Computed values

## cubic rhodium aluminide (Pm3̄m), solute Li atoms, rich limits from the elemental reference phases or the onset of spontaneous vacancy formation, neglecting secondary compound phases
r2SCAN results
remark: this method missed its lab check; may not be converged with the cell's size; this route is in doubt
activation energy for Al-vacancy-mediated diffusion at equilibrium under Rh-rich conditions, referenced to the most stable site: 2.49 eV
activation energy for Al-vacancy-mediated diffusion at equilibrium under Al-rich conditions, referenced to the most stable site: 4.67 eV

## AuAl2 (Fm-3m), dissolved Ga, rich limits set by the pure elements or spontaneous vacancies, ignoring other compounds
r2SCAN results
remark: this method missed its lab check
activation energy for Al-vacancy-mediated diffusion at equilibrium under Au-rich conditions, referenced to the most stable site: 2.21 eV
activation energy for Al-vacancy-mediated diffusion at equilibrium under Al-rich conditions, referenced to the most stable site: 3.49 eV